DFT results

rev-vdW-DF2 predicts that CH2OH on Cp-precovered Ir(211) (1.6 Cp/nm²) (1.82 nm² cell) has a net QTAIM charge on the adsorbate of -0.12 e, a ΔΦ_ads of -0.11 eV and a highest harmonic vibrational frequency of the adsorbate of 3333 1/cm.
rev-vdW-DF2 predicts that MoO2Cl2 adsorbed on Mo(321) precovered with 7.2 Cl per nm² (1.11 nm² cell) (remark: the layer rearranges into a higher form than its reference, and a lower one may exist) has a net QTAIM charge on the adsorbate of -2.01 e, a ΔΦ_ads of 0.09 eV and a highest harmonic vibrational frequency of the adsorbate of 584 1/cm.